Simulation summary

- BaTiO3/Sr0.5Pb0.5Hf0.75Ti0.25O3 on Sr0.5Pb0.5Hf0.75Ti0.25O3(001): a dielectric-dependent hybrid + SOC valence band offset (first layer relative to the second layer) -0.508 eV, calculated bandgap of the first layer 3.099 eV, calculated bandgap of the second layer 3.544 eV
- CaSnO3/K0.5Ag0.5SbO3 on SrTiO3(001): a dielectric-dependent hybrid + SOC valence band offset (first layer relative to the second layer) -1.206 eV, calculated bandgap of the first layer 5.189 eV, calculated bandgap of the second layer 1.165 eV
- AgTaO3/YScO3 on YScO3(001): a dielectric-dependent hybrid + SOC valence band offset (first layer relative to the second layer) 0.640 eV, calculated bandgap of the first layer 3.304 eV, calculated bandgap of the second layer 6.718 eV
- PbTiO3/K0.5Na0.5NbO3 on Ba0.5Sr0.5TiO3(001): a dielectric-dependent hybrid + SOC valence band offset (first layer relative to the second layer) 1.041 eV, calculated bandgap of the first layer 2.442 eV, calculated bandgap of the second layer 3.026 eV
- MgSSe (Se content 6.25%)/SiGe (Ge content 90.625%) heterostructure on a (110) GaAs substrate: HSE06 + SOC valence band offset (first layer relative to the second layer) -3.155 eV, calculated bandgap of the first layer 4.340 eV, calculated bandgap of the second layer 0.745 eV
- β-(Al0.125Ga0.875)2O3/β-AlGaO3 heterostructure on a (−201) β-Ga2O3 substrate: a dielectric-dependent hybrid + SOC (remark: this method failed a lab check: barrier for holes) valence band offset (first layer relative to the second layer) 0.147 eV
- Sr0.5Pb0.5Zr0.5Sn0.5O3/SrZrO3 heterostructure on a (001) PrScO3 substrate: a dielectric-dependent hybrid + SOC valence band offset (first layer relative to the second layer) 1.150 eV, calculated bandgap of the first layer 4.330 eV, calculated bandgap of the second layer 5.876 eV
- SrHfO3/YLuO3 heterostructure on a (001) Sr0.5Pb0.5Zr0.75Ge0.25O3 substrate: a dielectric-dependent hybrid + SOC valence band offset (first layer relative to the second layer) -0.921 eV, calculated bandgap of the first layer 6.391 eV, calculated bandgap of the second layer 6.369 eV
- AlGaN (Al content 87.5%)/AlGaN (Al content 31.25%) heterostructure on a (0001) GaN substrate: HSE06 + SOC (remark: this method failed a lab check: barrier for holes) valence band offset (first layer relative to the second layer) -0.247 eV
- Sr0.5Pb0.5ZrO3/PbZr0.25Sn0.75O3 heterostructure on a (001) BaSnO3 substrate: a dielectric-dependent hybrid + SOC valence band offset (first layer relative to the second layer) 0.294 eV, calculated bandgap of the first layer 4.332 eV, calculated bandgap of the second layer 3.409 eV
- β-(Al0.75Ga0.25)2O3/β-Ga2O3 heterostructure on a (010) β-AlGaO3 substrate: a dielectric-dependent hybrid + SOC (remark: this method failed a lab check: barrier for holes) valence band offset (first layer relative to the second layer) -0.145 eV
- SrSnO3/CaZrO3 on CaZrO3(001): a dielectric-dependent hybrid + SOC valence band offset (first layer relative to the second layer) -0.231 eV, calculated bandgap of the first layer 4.443 eV, calculated bandgap of the second layer 6.155 eV
- LaAlO3/La0.5Y0.5AlO3 heterostructure on a (001) LaAlO3 substrate: a dielectric-dependent hybrid + SOC valence band offset (first layer relative to the second layer) 0.127 eV, calculated bandgap of the first layer 5.680 eV, calculated bandgap of the second layer 6.616 eV
- GaAs/Zn0.3125Mg0.6875S on GaAs(110): HSE06 + SOC valence band offset (first layer relative to the second layer) 2.232 eV, calculated bandgap of the first layer 1.304 eV, calculated bandgap of the second layer 3.848 eV
- AlGaN (Al content 75%)/AlGaN (Al content 25%) heterostructure on a (0001) AlN substrate: HSE06 + SOC (remark: this method failed a lab check: barrier for holes) valence band offset (first layer relative to the second layer) -0.518 eV
- In0.5Ga0.5As0.25P0.75/Ge heterostructure on a (110) GaAs substrate: HSE06 + SOC valence band offset (first layer relative to the second layer) -0.801 eV, calculated bandgap of the first layer 1.648 eV, calculated bandgap of the second layer 0.711 eV